Computed values

a-InGaZnO₄ at a low density of 5.53 g/cm³, In atom (bonded to 5 O at 2.04 to 2.30 Å), defect-free, quenched sample 5; r2SCAN (remark: such values missed their lab check, which had only other elements; a learned potential made the glass); quadrupole coupling C_Q of ¹¹⁵In 176 MHz; field-gradient asymmetry η 0.89